Computed values

ordered Sn0.5Ge0.5Se2, free-standing 2D crystal, biaxial in-plane strain ε = -2.4% | SCAN (remark: doubtful: the gap is so narrow that the bands may be inverted) | electron effective mass: 0.36 m_e
HfTi2SiO8 in No. 47, pressurized to 5 GPa | PBE | electron effective mass: 0.90 m_e
Mg2CdCaSe4 in Cm, +2% biaxial strain in the (001) plane | PBE+D3(BJ) | electron effective mass: 0.19 m_e
ordered Ga0.5Al0.5Sb in No. 26 | LDA | electron effective mass: 0.13 m_e